r²SCAN+rVV10 run on Rb4AcU3Te8 in No. 166 finished: magnetization M = 0.56 Bohr magnetons per atom
r²SCAN+U+rVV10 run on Cs2RbMn3Cl9 in No. 166 finished: magnetization M = 0.00 Bohr magnetons per atom